Task: estimate the DFT (r2SCAN) result for Fe1 Pt1 Sb2 Ti2 (space group I-42d, tetragonal) (remark: doubtful).
Answer: directional harmonic mean hole mass ⟨1/mh*⟩⁻¹ 0.657 m_0

Task: estimate the hybrid DFT (HSE06) result for NaAg2Bi3ZrS8 (space group C2/m).
Answer: directional harmonic mean hole mass ⟨1/mh*⟩⁻¹ 0.257 m_0 and excess enthalpy over a mechanical mixture of R-3m Ag3Bi3ZrS8 and R-3m Na3Bi3ZrS8 2.758 meV per atom

Task: estimate the hybrid DFT (HSE06) result for C4 Ge3 Si1 (space group Amm2, orthorhombic).
Answer: directional harmonic mean hole mass ⟨1/mh*⟩⁻¹ 0.836 m_0 and excess enthalpy over a mechanical mixture of P42/mnm SiC and P42/mnm GeC 9.747 meV per atom

Task: estimate the N12 result for Li1 Rh1 Sn1 Zr1 (space group F-43m, cubic) (remark: doubtful).
Answer: directional harmonic mean hole mass ⟨1/mh*⟩⁻¹ 0.977 m_0

Task: estimate the DFT (r2SCAN) result for Mg4MoW3N8 (space group Imm2).
Answer: directional harmonic mean hole mass ⟨1/mh*⟩⁻¹ 0.386 m_0 and excess enthalpy over a mechanical mixture of P63/mmc MgMoN2 and P63/mmc MgWN2 -1.787 meV per atom

Task: estimate the hybrid DFT (HSE06) result for K2Li3AgV2O8 (space group P-4) (remark: doubtful).
Answer: directional harmonic mean hole mass ⟨1/mh*⟩⁻¹ 5.185 m_0

Q: What does OFR2 give for In2Bi2SSeTe4 (space group Cm)?
A: The directional harmonic mean hole mass ⟨1/mh*⟩⁻¹ is 0.541 m_0.

Q: What does rev-vdW-DF2 give for S3 Si2 (space group R-3, rhombohedral)?
A: The directional harmonic mean hole mass ⟨1/mh*⟩⁻¹ is 0.678 m_0.

Q: What does SCAN give for Pb1 Te2 Zn1 (space group R3m, rhombohedral)?
A: The directional harmonic mean hole mass ⟨1/mh*⟩⁻¹ is 0.423 m_0.

Q: What does MGGAC give for an ultrathin sheet of Hg1 Po1 Se2 (space group C2/m, monoclinic) (N = 2 layers)?
A: The directional harmonic mean hole mass ⟨1/mh*⟩⁻¹ is 0.422 m_0.

Q: What does GAM give for BiInSe3 (space group Pnma)?
A: The directional harmonic mean hole mass ⟨1/mh*⟩⁻¹ is 1.102 m_0.

Q: What does r²SCAN+D3(BJ) give for Hf1 S4 Ti1 (space group C2/m, monoclinic)?
A: The directional harmonic mean hole mass ⟨1/mh*⟩⁻¹ is 0.647 m_0.